amorphous-phase InGaZnO4, O atom (bonded to 1 In, 1 Ga and 1 Zn; 2.87 Å from the defect) at interstitial H (charge -1; as H on metal; nearest metals Ga at 1.6 Å, Ga at 2.1 Å, Zn at 3.3 Å, In at 3.3 Å and Ga at 3.3 Å) by r²SCAN (remark: such values missed their lab check; a learned potential made the glass; usually not the lowest form at this charge) -> ¹⁷O quadrupole coupling C_Q (eQV_zz/h) 4.85 MHz, quadrupolar asymmetry parameter ηQ 0.17